Computed values

BEEF-vdW on rev-vdW-DF2 geometries run on hydroxylated α-Al2O3(0001), with 15.3 bridging OH per nm², ordered monolayer of the silanetriol C2H8O3Si (O-H* + R-Si(OH)3 → O-Si(OH)2R* + H2O, R = ethyl), 5.11 molecules per nm², 1 per cell (remark: this kind of calculation missed its lab check; such changes were mostly too negative; the silanes aren't cross-linked) finished: change in work function on coating (the step in the vacuum level, with no band bending) = 1.01 eV
PBEsol (partly with r2SCAN force constants) + T-matrix and Boltzmann transport run on zinc-blende GeSi (F-43m), interstitial Al, ordered model, charge +1, no free-carrier scattering, 1e20 defects/cm³ (remark: the same calculation in r2SCAN missed its lab check on dopants that give free carriers; from a small supercell, whose images affect the defect strongly; the real, disordered material conducts heat much less well) finished: lattice thermal conductivity at 200 K = 89.7 W/(m K), lattice thermal conductivity at 400 K = 48.2 W/(m K), lattice thermal conductivity at 600 K = 33.8 W/(m K)
PBEsol run on anatase TiO₂ supercell of 8 formula units with 2 Y and 1 W substituting for Ti, most stable configuration found, fully relaxed cell, P1 symmetry, ideal anatase axes with a ≤ b (remark: the same calculation in r2SCAN+rVV10 missed its lab check; the anatase cell is partly reconstructed; the cell is polar, so this may be a frozen ferroelectric's response) finished: soft-mode frequency along a = 436 cm-1, soft-mode frequency along b = 132 cm-1, soft-mode frequency along c = 128 cm-1, soft-mode share of the ionic permittivity along a = 0.14, soft-mode share of the ionic permittivity along b = 0.17, soft-mode share of the ionic permittivity along c = 0.10
HISS run on H interstitial in an amorphous In-Ga mixed oxide (In:Ga = 3:1 by moles of metal), independent structural model 3 with 180 atoms (remark: a learned potential made the glass; the activation energy is too high, to judge by measurements) finished: long-range migration barrier from the deepest site (charge +1) = 1.43 eV
ωB97M-V//ωB97X-D3(BJ) run on gaseous GaMe(GeH3), name: (germyl)(methyl)gallium (remark: not checked against measurements) finished: adiabatic electron affinity = 1.61 eV
B2GP-PLYP-D3(BJ)//ωB97X-D3(BJ) run on gas-phase dissociative ionization e⁻ + Cr(acac)3 → Cr(acac)2 + acac⁺ (rearranged) + 2 e⁻, acac: acetylacetonato (remark: not checked against measurements) finished: thermochemical threshold energy at 0 K = 11.70 eV
transition-state theory on HSE06-D3(BJ)//r2SCAN+rVV10 run on amorphous SiO₂ surface with an OH density of 4.1 nm⁻², reaction O-[C4H12NSi]* + Hf(OiPr)4 → O-Hf(OiPr)3* + [C4H12NSi]OiPr (Hf(OiPr)4 = tetraisopropoxohafnium) at a full inhibitor layer of bis(dimethylamino)dimethylsilane (bound by SiMe2(NMe2)2 + H* → SiC4H12N* + C2H7N; 2.1 per nm²), supercell area 1.45 nm², p_gas = 10 Pa (remark: not checked against measurements; an unconfirmed saddle; one patch of a glass that a learned potential made; the slab has a lower form; with estimated vibrations) finished: log10 of the net rate per site in s⁻¹, ignoring competing reactions (150 °C) = -15.9, log10 of the net rate per site in s⁻¹, ignoring competing reactions (250 °C) = -13.9, log10 of the net rate per site in s⁻¹, ignoring competing reactions (350 °C) = -12.4
ωB97M-V/SMD//B3LYP-D4 run on the first transition state in the aqueous cleavage of the Si-N bond of SiH3-NHSiH3 (a cluster model of hydrogen-rich nitride or polysilazane) by water (helped by H3PO4), 3 further explicit waters, etchant at 1 mol/L, associative path; at this point: Si-O forms finished: Si-N Wiberg bond order (bond to the leaving group) = 0.61, intrinsic atomic orbital charge on the central Si = 0.91 e, intrinsic atomic orbital charge on the leaving N = -0.95 e, Si-O Wiberg bond order (forming bond) = 0.09
B2GP-PLYP-D3(BJ)//ωB97X-D3(BJ) run on the gas-phase dissociative ionization e⁻ + AlH2(SH) → AlH2 + SH⁺ + 2 e⁻ (remark: not checked against measurements) finished: thermochemical threshold energy at 0 K = 14.36 eV
rev-vdW-DF2 run on reaction Mo(C6H6)* → Mo(cyclo[CCHCHCHCHCH])* + H* on Si-terminated tetragonal MoSi2(112) precovered with 9.7 Si per nm², A = 1.24 nm² (remark: this method missed its lab check on clean surfaces' barriers; the surface itself rearranges; the layer rearranges into a lower form than its reference; the layer has a lower arrangement that the search missed; the barrier may be far too high, as the path may not begin at the reactant's lowest pose; counts from the reactant's rearranged layer; the top may be too high, as its layer is in a higher form than the reactant's; the barrier may be too low, as DFT didn't follow the whole path) finished: activation barrier from the adsorbed reactant = 2.29 eV, reverse activation barrier from the separately adsorbed products = 2.00 eV
r2SCAN run on amorphous In-Ga-Zn oxide (In:Ga:Zn = 1:1:2), Ga atom (bonded to 6 O; 3.61 Å from the defect) at an O vacancy (charge +2; the missing O was bonded to 1 In, 1 Ga and 2 Zn; nearest metals Zn at 2.4 Å, In at 2.4 Å, Zn at 2.6 Å, Ga at 2.8 Å and Ga at 3.6 Å) (remark: such values missed their lab check; a learned potential made the glass; includes a lasting rearrangement of the glass) finished: quadrupole coupling C_Q of ⁷¹Ga = 14.0 MHz, field-gradient asymmetry η = 0.88
PBEsol ΔSCF on r2SCAN+rVV10 geometries run on CoSi₂(111) (bare, Si-Co-Si termination), O atom (in CO; bonded to C) of reacted Mo(CO)6 (split into C5MoO5 (on Co and Si) and CO (on Co)), adsorbed at a surface density of 0.91 × 10¹⁴ per cm² (remark: not checked against measurements; other products may be lower) finished: core-level O 1s binding-energy shift (relative to O bonded to C in gaseous hexacarbonylmolybdenum, after adding the adsorbate-free surface's work function) = -2.58 eV
ωB97M-V//ωB97X-D3(BJ) run on Ga(CH₃)₃ + SiH₂I₂ → Ga(CH₃)₂I + SiH₂ICH₃ (gas-phase ligand exchange) (remark: not checked against measurements) finished: reaction enthalpy at 298 K = -88.8 kJ/mol, Gibbs energy of reaction at 100 °C and 1 bar = -90.7 kJ/mol, Gibbs energy of reaction at 200 °C and 1 bar = -91.7 kJ/mol, Gibbs energy of reaction at 300 °C and 1 bar = -92.7 kJ/mol, Gibbs energy of reaction at 400 °C and 1 bar = -93.7 kJ/mol
PBE0-D3(BJ) on r2SCAN+rVV10 geometries run on Si₄₄N₆₂H₂₆ supercell representing amorphous SiN:H with 20 at% H, reaction Si-N + HBr → Si-Br + H-N of one molecule with one Si-N bond, lowest of all such bonds tested (remark: the same calculation in r2SCAN+rVV10 missed its lab check on reaction energies; the glass is a bond-switching model; includes a lasting rearrangement of the glass) finished: reaction energy (from the free gas and the empty glass, negative if favourable) = -1.52 eV
DD-RSH-CAM run on Al₇BN₈ (Cm, No. 8), C(B), ordered phase of the alloy finished: distance from the C atom to its nearest neighbour, N (charge +1) = 1.40 Å, displacement of the C atom from the lattice site (charge +1) = 0.54 Å, distance from the C atom to its nearest neighbour, N (charge 0) = 1.48 Å, displacement of the C atom from the lattice site (charge 0) = 0.46 Å, distance from the C atom to its nearest neighbour, N (charge -1) = 1.54 Å, displacement of the C atom from the lattice site (charge -1) = 0.96 Å
harmonic transition-state theory on rev-vdW-DF2 run on the reaction Ir(CH2CHCH2)(CO)3* → Ir(CH2CHCH2)(CO)2* + CO* on Al/Ir-terminated IrAl(110) (remark: this method missed its lab check on barriers) finished: log10 of the forward rate constant in s⁻¹ (200 °C) = 7.7, log10 of the forward rate constant in s⁻¹ (300 °C) = 8.6, log10 of the forward rate constant in s⁻¹ (400 °C) = 9.2, log10 of the backward rate constant in s⁻¹ (300 °C, per site at unit coverages) = 0.4, log10 of the reaction probability per collision from the gas (300 °C) = 0.0